With r2SCAN on HSE06 geometries, we obtain for Be on the Si site complexed with Ge on the Si site in 4H-CSi (4H polytype, charge -1, spin 1/2, on the hexagonal site of Si and the hexagonal site of Si, about C1 symmetry) a net spin on all the Be atoms of 0.05 electrons, a net spin on all the C atoms of 0.92 electrons, a net spin on all the Ge atoms of 0.01 electrons and a net spin on all the Si atoms of 0.03 electrons.